Computed values

At the r²SCAN+rVV10 level, the reaction BuCCH → C6H9* + H* (by C-H scission; BuCCH = 1-hexyne) on bare Ru(0001) surface (simulation cell cross-section 1.01 nm²) (remark: not checked against measurements) shows a final-state energy with products adsorbed, relative to reactants at infinite separation of -3.86 eV.